We ran RPBE on r²SCAN+rVV10 geometries on a single Al adatom on suspended graphene with one C vacancy, biaxially stretched by 4% (remark: not checked against measurements; leaving the opening costs more) and found that its ΔE‡ for passage through the sheet, relative to the landing site is 0.13 eV.
When 1T-PtSe$_2$ monolayer, free-standing, with one top-side Se point vacancy and one In atom is calculated with rev-vdW-DF2 on r²SCAN+rVV10 geometries (remark: not checked against measurements; may not be converged; the highest hop lies on one face, not in the crossing), the activation energy for passing through the sheet from above, starting from the landing site is 1.47 eV, the energy barrier for penetration through the sheet from below, measured from the landing site is 0.85 eV and the out-of-plane migration barrier through the layer, starting at the deepest site is 1.29 eV.
We ran rev-vdW-DF2 on r²SCAN+rVV10 geometries on Bi (single atom) / free-standing pristine 1L 1H-WSe$_2$ (remark: not checked against measurements; assumes that the spin changes freely) and found that its ΔE‡ for passage through the sheet, relative to the landing site is 6.29 eV.
We ran rev-vdW-DF2 on r²SCAN+rVV10 geometries on individual Co atom on a free-standing 1H-WS$_2$ membrane with a defect cut from its upper face by removing one W and three S atoms bonded to it (remark: not checked against measurements; leaving the opening costs more; this method shows no barrier at that structure) and found that its activation energy for passing through the sheet from above, starting from the landing site is -0.02 eV and its energy barrier for penetration through the sheet from below, measured from the landing site is -0.02 eV.
We ran rev-vdW-DF2 on r²SCAN+rVV10 geometries on one W atom on free-standing monolayer graphene with a V2 defect singly H-terminated at all 4 rim sites (remark: not checked against measurements; a trap on the path costs more to leave; assumes that the spin changes freely) and found that its ΔE‡ for passage through the sheet, relative to the landing site is 0.68 eV.
We ran rev-vdW-DF2 on r²SCAN+rVV10 geometries on one Ti atom on free-standing monolayer 1H-WSe2 with O in place of one Se of the upper face (remark: not checked against measurements; a trap on the path costs more to leave; from below, a trap on the path costs more to leave; assumes that the spin changes freely) and found that its activation energy for passing through the sheet from above, starting from the landing site is 2.05 eV and its energy barrier for penetration through the sheet from below, measured from the landing site is 0.69 eV.
When single Mg atom on free-standing monolayer 1H-WSe$_2$ with one Se of the top layer substituted by O is calculated with r²SCAN+rVV10 (remark: not checked against measurements), the activation energy for passing through the sheet from above, starting from the landing site is 4.42 eV and the energy barrier for penetration through the sheet from below, measured from the landing site is 3.77 eV.
We ran r²SCAN+rVV10 on single Sn atom on free-standing monolayer 1H-WSe$_2$ with one Se of the top layer substituted by O (remark: not checked against measurements; assumes that the spin changes freely) and found that its activation energy for passing through the sheet from above, starting from the landing site is 4.96 eV and its energy barrier for penetration through the sheet from below, measured from the landing site is 4.73 eV.